Cu2MnSn (space group Fm-3m)
functional: r2SCAN
density: 8.38 g/cm³
energy above competing phases: 71 meV/atom
cohesive energy: 3.56 eV/atom
states at Fermi level: 0.25 per eV per atom

CaMgF4 (space group Cmc21)
functional: AFQMC on cohesion (with the RPA's size correction)
cohesive energy by AFQMC: 5.113 eV per atom
share of the cohesive energy that comes from correlation: 22 %

tetragonal HfSSi (space group P4/nmm)
functional: r2SCAN
energy of formation: -1.3 eV/atom

FeB-type hafnium monosilicide
functional: r2SCAN
bulk modulus: 159 GPa

tetragonal BaSSe₂ (space group P-42₁m)
functional: HSE06
calculated band gap: 1.9 eV

triclinic Al₁₁Mn₄
functional: PBEsol
shear modulus: 91 GPa
Young's modulus: 223 GPa

Hf6NiAl2 (space group Ama2)
functional: r2SCAN
density: 11.21 g/cm³
energy above competing phases: -26 meV/atom
cohesive energy: 5.92 eV/atom
states at Fermi level: 0.72 per eV per atom

rhombohedral Mg₃TeO₆ (magnesium orthotellurate) (space group R-3)
functional: HSE06
calculated least direct gap: 5.34 eV